First-principles data

monoclinic HfZrSi₂O₈ (No. 6) by PBE => electron effective mass 1.94 m_e
ε-indium monoselenide (No. 187), freestanding sheet, 2 layers by PBE+D3(BJ) => electron effective mass 0.15 m_e
rhombohedral gallium telluride (No. 160) by r²SCAN+D3(BJ) => electron effective mass 0.26 m_e
InGaS2 (Pmn21) by PBE => electron effective mass 0.30 m_e